{"compound": "diffusion of Re along the Σ11 (113)[1-10] symmetric tilt GB in fcc Rh", "method": "r2SCAN", "remark": "this method missed its lab check; not relaxed in its magnetic state", "segregation energy relative to the most stable site in bulk Rh (negative = favourable) [eV]": -0.02}